## α-cristobalite SiO2(101) surface with 4.9 single silanol groups per nm², N atom (in C4H12N2Si; bonded to 2 C and Si; N-C 1.45 Å, N-Si 1.69 Å) of the adsorbed product of the step O-SiH(NMe2)2* + H → O-SiH(NMe2)(NMeCH2)* + H2 (earlier: SiH(NMe2)3 binds at O-H and loses NMe2 as HNMe2), coverage 0.61 per nm²
PBEsol ΔSCF on r2SCAN+rVV10 geometries results
remark: not checked against measurements; the product may have lower forms
ΔBE(N 1s) vs. N bonded to 2 C and Si in SiH(NMe2)3(g): 0.36 eV